DFT results

[PET-OMAD-S (machine-learned potential)] Rb-Ag-Bi compound Rb3Ag3Bi2 (P-6m2) (remark: without LO-TO splitting): highest-frequency Γ mode without LO–TO splitting = 153 cm⁻¹
[HSEsol] aluminum indium gallium oxide AlInGa2O6 (P-3m1): calculated band gap Eg = 3.80 eV
[r2SCAN] Co-Cu-Al compound CoCuAl5 (Cm), [010] axis strained uniaxially by +2.4%: maximum first-shell Al–neighbour separation r_max = 3.027 Å, average strain perpendicular to the loading direction = -0.583 %
[Stillinger-Weber (force field)] HgZnSe2 (P3m1), -0.8% biaxial strain in the (10-10) plane: mean atomic volume = 25.0 Å³/atom
[PBEsol] gold bismuth selenide AuBiSe4 (P2/m): heat of formation = -0.13 eV per atom
[LDA] GeSb2SeTe3, 2D sheet, under an in-plane biaxial strain of -1.5% (remark: doubtful): ionization potential = 5.07 eV
[PBEsol] Ag-Cu-Al compound Ag2Cu2Al (R3m), [0001] axis strained uniaxially by +1.2%: lattice constant a = 2.774 Å, length of lattice vector c = 32.44 Å, mass density = 8.519 g cm⁻³, average nearest-neighbor distance ⟨dNN⟩ = 2.608 Å, shortest Al–neighbor distance in the first coordination shell = 2.551 Å, maximum first-shell Al–neighbour separation r_max = 2.786 Å
[GFN1-xTB (tight binding)] cobalt nickel silicide Co2NiSi6 (C2/c): energy relative to the Immm ordering = 0.281 meV per atom
[PBE] η-CCo6Mo6: largest atomic spin magnetic moment = 0.260 μB
[AM05+U] Hg5Se2Te3 (I-4m2) (remark: without LO-TO splitting): highest-frequency Γ mode without LO–TO splitting = 150 cm⁻¹
[HSE06@PBE] Ge5N8Si (F-43m), [111] axis strained uniaxially by +4.5%: calculated Eg (direct) = 2.838 eV
[HSE06] ZnGeI4, sheet: calculated Eg (direct) = 2.758 eV
[r2SCAN] AlCl3 (C2/m): conduction-band effective mass = 1.00 m_0
[PBE] CdZn3O4 (Cm), +2.25% biaxial strain in the (001) plane: ΔE vs. the undeformed cell = 6.192 meV per atom, average in-plane stress (σxx + σyy)/2 (tensile > 0) = 3.404 GPa
[Tersoff (force field)] GeSi (P3m1), uniaxial strain ∥ [0001]: +1.5%, transverse dimensions constant: wavenumber of the lowest-lying optical phonon at the Brillouin zone centre (negative if imaginary) = 56.47 cm⁻¹
[r2SCAN] Ba2O5Sb2 (P21/c), (001) in-plane biaxial strain of +2%: calculated Eg (direct) = 2.045 eV